compound	symmetry	case	theory	remark	result
clean (001) face of TiSi2 in the C54 structure	-	N atom (in C9H24N3Ti; bonded to 2 C and Ti, and to Ti of the surface) of reacted Ti(NEtMe)4 (split into C9H24N3Ti (on Si and Ti) and C3H8N (on Ti)), coverage 0.64 per nm²	r2SCAN+rVV10	the thin slab distorts; the surface is metastable, as it has a lower form; other products may be lower	shortest N–C bond 1.47 Å; distance from N to its farthest bonded C neighbor 1.48 Å; d_N-Ti 2.10 Å; adsorbate–substrate bond distance d(N–Ti) 2.14 Å; Δz above the uppermost heavy atom of the adsorbate-free surface 2.2 Å
cubic Y2O3	Ia-3, #206	substitutional germanium on the yttrium site adjacent to an oxygen vacancy defect, charge 0, spin 1/2, on the Y site with 6 O at a mean 2.28 Å, about C1 symmetry, nucleus: Y with 5 O at 2.17 to 2.31 Å, 3.71 Å from the atom with the most spin	DD-PBE0 on HSE06 geometries	this charge is never the stable one; the isotropic part lacks core polarization	A_iso(⁸⁹Y) -22.2 MHz; ⁸⁹Y dipolar hyperfine coupling constant T (A∥ = A_iso + 2T) -2.73 MHz
aminated monoclinic HfO2(001), with 3.8 bridging NH2 and 3.8 bridging OH per nm²	-	C atom (in C6O6W; bonded to O and W; C-O 1.15 Å, C-W 2.02 Å) of reacted W(CO)6 (turned into C6H2NO6W (with NH2 from the slab, on Hf)), coverage 0.95 per nm²	r2SCAN ΔSCF on r2SCAN+rVV10 geometries	its lab check passed, but had no case like this; the surface is metastable, as it has a lower form; other products may be lower	C 1s core ionization energy (relative to the vacuum level of the surface with no adsorbate, calibrated using one experimental peak) 290.90 eV
an O vacancy in amorphous In-Hf oxide (In:Hf = 5:1)	-	Fermi level at the conduction band minimum, against ½O2	DD-PBE0	a learned potential made the glass; not checked against measurements	site-to-site standard deviation of the formation energy in charge state +2 0.53 eV
zinc-blende ZnSe	F-43m, #216	substitutional arsenic on the zinc site, charge +1, no free-carrier scattering, 1e20 defects/cm³	PBEsol (partly with r2SCAN force constants) + T-matrix and Boltzmann transport	the same calculation in r2SCAN missed its lab check on dopants that give free carriers; the defect's scattering is probably a little low; from a small supercell, whose images affect the defect strongly	lattice thermal conductivity at 300 K with defect scattering from force-constant changes only 11.1 W m-1 K-1
aqueous cleavage of the Si-O bond of Si(OH)3-OC2H5 (a cluster model of deposited SiO2) by water (helped by H3PO4)	-	3 further explicit waters, etchant at 1 mol/L, associative path	ωB97M-V/SMD//B3LYP-D4	this method missed its lab check; the change with temperature is unreliable	effective activation Gibbs energy at 80 °C (maximum rise above the lowest preceding minimum, reactants included) 79.3 kJ mol⁻¹; log10(k_Eyring/s⁻¹) per bond at 80 °C with 1 mol/L etchant 1.1; effective activation Gibbs energy at 160 °C (maximum rise above the lowest preceding minimum, reactants included) 98.3 kJ mol⁻¹; log10(k_Eyring/s⁻¹) per bond at 160 °C with 1 mol/L etchant 1.1
cubic BN (F-43m) with Se on 1.56% of the N sites (1.3×10²¹ cm⁻³)	-	periodic array of neutral dopants, at the undoped r2SCAN lattice, no spin-orbit coupling	TASK on r2SCAN geometries	not checked against measurements	height of the Fermi level above the conduction band bottom in the undoped crystal with the same free-electron density and a uniform neutralising background 0.510 eV
HfSi2	Cmcm, #63	free-standing (010) slab, 0.97 nm thick,, 6 atomic layers, both faces Si-terminated and cut 2.10 Å above the next Hf layer, 300 K, current along [001]	PBEsol + non-self-consistent spin-orbit coupling on rescaled r2SCAN geometries	not checked against measurements	width-normalised Sharvin conductance GSh/W 9.22 G₀/nm; ballistic conductance per unit area 0.739 ×10¹⁵ S/m²; per-area ballistic conductance ratio (G/A)/(G/A)_bulk 1.78; σ/σ_bulk (same constant τ) 1.28
F/NH-terminated a-Si3N4 (4.3 F/nm², 4.3 NH/nm²)	-	etch step ClF3(g) → ClF2 (on a further N) + F (on the site's own Si), with none of the surface's bonds parted (the first reaction of ClF3 near the Si-N back bond of (*N)SiF3; once the site has reacted with 2 HF), at a site with one Si that starts bonded to F at 1.57, F at 1.58, F at 1.58 and N at 1.67 Å, 1.16 nm² cell	transition-state theory on rev-vdW-DF2//r2SCAN+rVV10	r2SCAN+rVV10 missed its lab check on barriers; another bond may react more easily; its edge-sharing tetrahedra may be unusually reactive; one patch of a glass that a learned potential made; one site of one small amorphous model; the surface is metastable, as it has a lower form	log₁₀ of the surface reaction rate constant k (s⁻¹) from the adsorbed state at 25 °C 10.4; log₁₀ of the surface reaction rate constant k (s⁻¹) from the adsorbed state at 250 °C 11.2; log₁₀ of the surface reaction rate constant k (s⁻¹) from the adsorbed state at 600 °C 11.5
amorphous-phase InGaZnO4	-	reaction Ga-O + CH3OH → Ga-OCH3 + H-O of one molecule with one Ga-O bond, lowest found in a search over such bonds	PBE0-D3(BJ) on r2SCAN+rVV10 geometries	the same calculation in r2SCAN+rVV10 missed its lab check on reaction energies; a learned potential made the glass; the search is unsure in glasses with a metal	energy change on reaction, starting from the free gas and the gas-free glass (negative when favoured) 0.10 eV
the aqueous cleavage of the Si-C bond of Si(OH)F2-CH3 (a cluster model of a low-k organosilicate) by water (helped by NH3)	-	3 further explicit waters, etchant at 1 mol/L, associative path	ωB97M-V/C-PCM//B3LYP-D4	this method missed its lab check; the change with temperature is unreliable	log10(k_Eyring/s⁻¹) per bond at 80 °C with 1 mol/L etchant -11.6
NiAl	Pm-3m	Cr migration by the vacancy mechanism, on Al's site, paired with a vacancy of Al	DFT-r2SCAN	in the lowest pair an atom of Ni has filled the Al vacancy and left its own site empty	Bader charge of Cr in the lowest-energy configuration 0.62 e; Cr magnetic moment in the lowest-energy configuration 3.19 μB; defect-induced volume change upon relaxation, lowest-energy state -5.2 Å^3; shortest Cr–Ni interatomic distance in the most stable configuration 2.52 Å; shortest Cr–Al interatomic distance in the most stable configuration 2.74 Å